First-principles data

Crystal	Space group	Functional	ρλ product along the least favorable axis [×10⁻¹⁶ Ω m²]
Mg2RhGa3	#194	r²SCAN	14.5
Ca2IrIn3	#194	r²SCAN	21.3